Simulation summary

According to PBEsol, CuAl₂W (P4/mmm, #123) (keeping the WPt₂Cu lattice) has a density of states within about 0.2 eV of the Fermi level of 0.532 states/eV per atom.
According to r2SCAN+D3(BJ), TiZrSe₄ (P2/m, #10) (ε = -3% along [010], all other strain components zero) has a density of states within about 0.2 eV of the Fermi level of 0.129 states/eV per atom, an energy relative to the unstrained cell of 8.291 meV/atom and a uniaxial stress, positive in tension of -3.763 GPa.